First-principles data

[r²SCAN shifted to the HSE06 gap] Cs3(B12H12)At (R-3m): onset of direct absorption at 1 per μm = 5.23 eV, calculated onset above band gap = 0.08 eV, onset of direct absorption at 10 per μm = 5.98 eV, direct absorption at 589 nm = 0.00 per μm, efficiency of an ideal solar cell 0.5 μm thick by direct absorption = 0.0 %
[r2SCAN] CaCu3Ga2Nb2O12 (Pn-3): energy above hull = 50 meV/atom, cohesive energy = 5.43 eV/atom, density = 5.99 g/cm³
[r2SCAN] Ca2Ni4ZnGe3 (P-4m2): unscreened plasma energy of free electrons = 4.63 eV, least unscreened plasma energy over polarisations = 3.92 eV, lowest plasmon = 14.54 eV, plasmonic quality −ε1/ε2 at 633 nm = 0.61, sunlight absorbed by an opaque piece = 36 %, daylight through a 10 nm film = 35 %
[r2SCAN] LaAu8Zn4 (I4/mmm): states at the Fermi level = 0.32 per eV per atom
[HSE06] Sr4FeSbO8 (Cmmm): sizes of the largest moments within atomic spheres (Fe) = 4.03 μB, sizes of the largest moments within atomic spheres (O) = 0.13 μB
[r2SCAN] PbGaF5 (I4/m): volume = 13.9 Å³ per atom
[HSE06] barium nonahydridorhenate (BaReH9) (Cmcm): calculated band gap = 5.10 eV
[r2SCAN] Ca2LaMg9 (R-3m): resistivity times mean free path along worst axis = 20.4 ×10⁻¹⁶ Ω m²
[r2SCAN] Ti6SnSb (Pm-3): log moment slope with log volume = 0.97, hydrostatic bulk modulus = 117 GPa
[r2SCAN] Zn3GaO4 (I-42m): resistivity times mean free path along worst axis = 27.7 ×10⁻¹⁶ Ω m²
[r²SCAN+rVV10 shifted to the HSE06 gap] K3La2CeS6 (C2/m): refractive index at 589 nm (perpendicular to the ab plane) = 1.97, refractive index at 589 nm (along a) = 2.08, refractive index at 589 nm (along b) = 2.08
[r²SCAN+rVV10] K2Zn2BiAs (P-6m2): mean Bader charge (K) = 0.77 e, mean Bader charge (Zn) = 0.23 e, mean Bader charge (Bi) = -0.86 e, mean Bader charge (As) = -1.14 e
[r²SCAN+rVV10] C3H6BiI2NS2 (C2/c): mean Bader charge (N) = -1.28 e, mean Bader charge (H) = 0.07 e, mean Bader charge (Bi) = 1.28 e, mean Bader charge (C) = 0.28 e, mean Bader charge (S) = -0.14 e, mean Bader charge (I) = -0.48 e
[r²SCAN+U] KNp3O9 (P1): magnetic moment = 0.00 μB per atom
[r2SCAN] Cu10Te4S13 (Cm): electron effective mass = 0.95 electron masses
[r2SCAN] TiCoIrPt (Pmmm): electrons per atom (filled shells, Pt 5d) = 8.9, band centre from the Fermi level (filled shells, Pt 5d) = -4.25 eV